formula, symmetry, case, method, remark, result
hexagonal close-packed Ti, -, -, WC, -, density of electronic states g(E) within roughly 0.2 eV on either side of the Fermi level 1.071 states/eV per atom; average vF 2.739 10⁵ m/s
CuAl2-type In2Ag, -, "(101) surface plane, d_slab = 6.7 Å", GGA-PBEsol, doubtful, density of electronic states g(E) within roughly 0.2 eV on either side of the Fermi level 0.470 states/eV per atom
CoPdO2 delafossite, -, "(11-20) surface plane, d_slab = 7.2 Å", GGA-PBE, -, density of electronic states g(E) within roughly 0.2 eV on either side of the Fermi level 0.539 states/eV per atom
NbB, -, "slab cut parallel to the (001) plane, ~8 Å thick, outermost Nb replaced by Ta", GGA-PBEsol, -, density of electronic states g(E) within roughly 0.2 eV on either side of the Fermi level 0.268 states/eV per atom
hcp Ru, -, "(0001) surface plane, d_slab = 17.2 Å", WC, -, density of electronic states g(E) within roughly 0.2 eV on either side of the Fermi level 1.012 states/eV per atom
ZrBeB, "P-6m2, #187", -, r²SCAN, -, density of electronic states g(E) within roughly 0.2 eV on either side of the Fermi level 0.344 states/eV per atom; average vF 6.409 10⁵ m/s
IrO2, P42/mnm, "(100) surface, 13.5 Å film", GGA-PBEsol, -, density of electronic states g(E) within roughly 0.2 eV on either side of the Fermi level 0.709 states/eV per atom
Al2Zn, "Immm, #71", "(001) surface plane, d_slab = 8.5 Å", GGA-PBEsol, -, density of electronic states g(E) within roughly 0.2 eV on either side of the Fermi level 0.361 states/eV per atom
CrMnGe2, "Fm-3m, #225", "(110) surface plane, d_slab = 4.1 Å", LDA, -, density of electronic states g(E) within roughly 0.2 eV on either side of the Fermi level 0.755 states/eV per atom; spin polarisation of the electronic states near the Fermi level 10.24 %; maximum atom-resolved spin moment 2.379 μB
Zr2HfN3, "C2/m, #12", "(100) surface plane, d_slab = 6.9 Å", GGA-PBEsol, -, density of electronic states g(E) within roughly 0.2 eV on either side of the Fermi level 0.318 states/eV per atom
W2Ta, "P-3m1, #164", "(10-10) surface plane, d_slab = 3.9 Å", revPBE, -, density of electronic states g(E) within roughly 0.2 eV on either side of the Fermi level 1.198 states/eV per atom
Sn2CuAu, "Imm2, #44", "(010) surface plane, d_slab = 5.3 Å", GGA-PBE, -, density of electronic states g(E) within roughly 0.2 eV on either side of the Fermi level 0.592 states/eV per atom
rock-salt ScSe, Fm-3m, "(001) surface, 10.9 Å film", GGA-PBEsol, -, density of electronic states g(E) within roughly 0.2 eV on either side of the Fermi level 0.654 states/eV per atom
ordered Hf0.5Ti0.5N, "Pmmn, #59", "(001) surface plane, d_slab = 15.8 Å", GGA-PBE, -, density of electronic states g(E) within roughly 0.2 eV on either side of the Fermi level 0.391 states/eV per atom
GeSiCSn, "R3m, #160", -, GGA-PBE, -, density of electronic states g(E) within roughly 0.2 eV on either side of the Fermi level 0.045 states/eV per atom
LiFeAs, P4/nmm, "(100) surface, 7.6 Å film", revPBE, -, density of electronic states g(E) within roughly 0.2 eV on either side of the Fermi level 0.660 states/eV per atom; spin polarisation of the electronic states near the Fermi level -26.55 %; maximum atom-resolved spin moment 2.260 μB
HfNbC2, R-3m, "(11-20) surface, 6.4 Å film", GGA-PBE, -, density of electronic states g(E) within roughly 0.2 eV on either side of the Fermi level 0.430 states/eV per atom
TiCo, "Pm-3m, #221", "(110) surface plane, d_slab = 4.2 Å", RPBE, doubtful, density of electronic states g(E) within roughly 0.2 eV on either side of the Fermi level 0.923 states/eV per atom
ordered PtGe0.5Si0.5, "Pmn21, #31", "(100) surface plane, d_slab = 5.5 Å", GGA-PBEsol, -, density of electronic states g(E) within roughly 0.2 eV on either side of the Fermi level 0.437 states/eV per atom
MoTiSi2, "P21/m, #11", -, LDA, -, density of electronic states g(E) within roughly 0.2 eV on either side of the Fermi level 0.564 states/eV per atom
orthorhombic NiGe, Pnma, "(001) surface, 8.6 Å film", GGA-PBE, -, density of electronic states g(E) within roughly 0.2 eV on either side of the Fermi level 0.488 states/eV per atom
WNbS4, "Pmma, #51", "nanosheet, number of layers: 1", LDA, -, density of electronic states g(E) within roughly 0.2 eV on either side of the Fermi level 0.463 states/eV per atom
AgCuZn2, P4/mmm, -, WC, -, density of electronic states g(E) within roughly 0.2 eV on either side of the Fermi level 0.232 states/eV per atom; average vF 12.19 10⁵ m/s
MoCrCN, "P3m1, #156", "(11-20) surface plane, d_slab = 5.6 Å", r²SCAN, doubtful, density of electronic states g(E) within roughly 0.2 eV on either side of the Fermi level 0.656 states/eV per atom
Li3Ga2, R-3m, "(0001) surface, 4.6 Å film", r2SCAN+D3(BJ), -, density of electronic states g(E) within roughly 0.2 eV on either side of the Fermi level 0.531 states/eV per atom
ordered W0.5Mo0.5, "Cmmm, #65", -, revPBE, -, density of electronic states g(E) within roughly 0.2 eV on either side of the Fermi level 0.537 states/eV per atom
α-CrSr2O4, -, "(001) surface plane, d_slab = 19.1 Å", GGA-PBE, -, density of electronic states g(E) within roughly 0.2 eV on either side of the Fermi level 0.419 states/eV per atom; spin polarisation of the electronic states near the Fermi level 98.86 %; maximum atom-resolved spin moment 1.845 μB
NaLaAg2Zn2, Cm, -, GGA-PBE, -, density of electronic states g(E) within roughly 0.2 eV on either side of the Fermi level 0.607 states/eV per atom
Al5Ni2, "C2/m, #12", "(110) surface plane, d_slab = 10.6 Å", r2SCAN+rVV10, -, density of electronic states g(E) within roughly 0.2 eV on either side of the Fermi level 0.421 states/eV per atom
rocksalt LaTe, "Fm-3m, #225", "(001) surface plane, d_slab = 9.7 Å", GGA-PBE, -, density of electronic states g(E) within roughly 0.2 eV on either side of the Fermi level 0.620 states/eV per atom
Zr2CSe, "R-3m, #166", "(11-20) surface plane, d_slab = 6.9 Å", GGA-PBE, -, density of electronic states g(E) within roughly 0.2 eV on either side of the Fermi level 0.527 states/eV per atom
ε-Ti2N, P42/mnm, -, PBE+rVV10L, -, density of electronic states g(E) within roughly 0.2 eV on either side of the Fermi level 0.491 states/eV per atom